Calculated properties

Calculations on H interstitial in amorphous In-Ga-Zn-O (In:Ga:Zn = 1:3:2) (EF − E_CBM = 0, Δμ = 0 with respect to ½H₂) with HSE06 (relaxed in HSE06) (remark: a learned potential made the glass; the activation energy is too high, to judge by measurements) yield a standard deviation over samples of the lowest formation energy plus long-range migration barrier (charge +1) of 0.05 eV. With DD-RSH-CAM, we obtain for an In_Hf center in tetragonal HfO₂ (remark: this method missed its lab check) a transition level above valence band (+1/-1) of 2.20 eV and a transition level below conduction band (+1/-1) of 5.15 eV.